Computed values

a NiAlS2(110) slab (space group #122) (film 7.3 angstroms in thickness) was studied in hybrid DFT (HSE06), where its E_vac − E_CBM equals 3.9 eV. Within DFT-PBEsol, an ordered Cd0.75Zn0.25S(11-20) slab (space group #160) (film 4.0 angstroms in thickness) is found to have an E_vac − E_CBM of 3.8 eV.